Al2NP (No. 166) by PET-OMAD-S (machine-learned potential) -> GH 53.88 GPa, VRH Young's modulus 145.1 GPa, elastic constant C11 206.0 GPa, elastic constant C12 159.6 GPa, elastic constant C13 89.34 GPa, elastic constant C33 336.1 GPa
otavite (CdCO3) (R-3c) by PBEsol -> GH 35.05 GPa, VRH Young's modulus 94.46 GPa, elastic constant C11 189.6 GPa, elastic constant C12 99.27 GPa, elastic constant C13 78.94 GPa
HfNbC2 (P4/mmm) by PET-MAD-S 1.6 (machine-learned potential) -> GH 177.7 GPa, VRH Young's modulus 431.7 GPa, elastic constant C11 489.3 GPa, elastic constant C12 177.0 GPa, elastic constant C13 88.81 GPa, elastic constant C33 580.8 GPa
Ta2NbN3 (P-6m2) by PET-MAD-S 1.6 (machine-learned potential) -> GH 220.9 GPa, VRH Young's modulus 523.0 GPa, elastic constant C11 548.4 GPa, elastic constant C12 144.8 GPa, elastic constant C13 95.32 GPa, elastic constant C33 723.5 GPa
Al2PSb (No. 156) by PET-OMAD-S (machine-learned potential) -> GH 29.76 GPa, VRH Young's modulus 77.01 GPa, elastic constant C11 102.1 GPa, elastic constant C12 45.27 GPa, elastic constant C13 35.43 GPa, elastic constant C33 124.5 GPa
zinc-blende aluminium antimonide by PBEsol -> GH 29.17 GPa, VRH Young's modulus 74.10 GPa, elastic constant C11 80.74 GPa, elastic constant C12 40.17 GPa, elastic constant C44 37.22 GPa [experimental value: shear modulus 33 GPa (polycrystal, 298 K), Young's modulus 79.4 GPa (zincblende, isotropic polycrystal average), C11 89.4 GPa (cubic ZnS structure), C12 44.3 GPa (cubic ZnS structure), C44 40.76 GPa (zinc blende, 300 K)]
HfNiGe (F-43m) by PET-OMAD-S (machine-learned potential) -> GH 72.98 GPa, VRH Young's modulus 187.7 GPa, elastic constant C11 246.1 GPa, elastic constant C12 96.37 GPa, elastic constant C44 71.77 GPa, frequency of the highest optical mode at Γ in the computed cell 246.1 cm⁻¹
2H-SiC (P63mc), +3% biaxial strain in the (10-10) plane by PBEsol -> GH 175.3 GPa, VRH Young's modulus 397.6 GPa, strain energy 29.99 meV per atom, average in-plane normal stress (+ tensile, − compressive) 14.99 GPa, ν_VRH 0.134 [experimental value: unstrained SiC (phase not stated): Young's modulus 420 GPa (297 K, CVD); unstrained SiC (α, P63mc): shear modulus 177 GPa (ceramic, sintered), Poisson's ratio 0.168]